Computed values

## NbVO5 (P4/nmm)
GGA-PBEsol results
shear modulus (Hill average): 46.73 GPa
Young's modulus (Hill average): 120.2 GPa
elastic constant C11: 229.4 GPa
elastic constant C12: 61.97 GPa
elastic constant C13: 52.96 GPa

## YScSeS (Cm)
PET-OMat-S (machine-learned potential) results
shear modulus (Hill average): 49.05 GPa
Young's modulus (Hill average): 123.1 GPa
highest zone-centre vibration of the computed cell: 333.2 cm⁻¹
energy of mixing from Sc2SeS and Y2SeS in the R3m structure: 16.54 meV/atom
Poisson's ratio (Hill average): 0.255
longitudinal speed of sound in a polycrystal: 5.557 km/s

## MgGa2Ge (P4/mmm)
PET-OMAD-S (machine-learned potential) results
shear modulus (Hill average): 11.76 GPa
Young's modulus (Hill average): 33.10 GPa
elastic constant C11: 78.55 GPa
elastic constant C12: 46.62 GPa
elastic constant C13: 51.99 GPa
elastic constant C33: 74.47 GPa

## SrCaCo4Ge4 (Cmmm)
PET-OMat-S (machine-learned potential) results
shear modulus (Hill average): 52.24 GPa
Young's modulus (Hill average): 128.7 GPa
Poisson's ratio (Hill average): 0.231
longitudinal speed of sound in a polycrystal: 4.848 km/s
transverse speed of sound in a polycrystal: 2.866 km/s
elastic Debye temperature: 367.1 K

## RbNiBiF6 (P3)
CHGNet 0.3.0 (machine-learned potential) results
shear modulus (Hill average): 8.21 GPa
Young's modulus (Hill average): 20.43 GPa
elastic constant C11: 33.56 GPa
elastic constant C12: 11.39 GPa
elastic constant C13: 7.02 GPa
elastic constant C33: 14.23 GPa

## Li6PO5I (F-43m)
GGA-PBEsol results
shear modulus (Hill average): 36.46 GPa
Young's modulus (Hill average): 90.82 GPa
elastic constant C11: 104.6 GPa
elastic constant C12: 36.92 GPa
elastic constant C44: 38.32 GPa

## Ni2CuIn (P4/mmm)
SevenNet-l3i5 (machine-learned potential) results
shear modulus (Hill average): 48.11 GPa
Young's modulus (Hill average): 130.0 GPa
elastic constant C11: 194.7 GPa
elastic constant C12: 124.4 GPa
elastic constant C13: 125.3 GPa
elastic constant C33: 170.9 GPa

## Hg2Zn2SeS3 (C2)
Stillinger-Weber (force field) results
shear modulus (Hill average): 26.26 GPa
Young's modulus (Hill average): 70.22 GPa
highest zone-centre vibration of the computed cell: 435.5 cm⁻¹
energy of mixing from HgZnS2 and HgZnSe2 in the I-42d structure: 5.542 meV/atom
Poisson's ratio (Hill average): 0.337
longitudinal speed of sound in a polycrystal: 4.107 km/s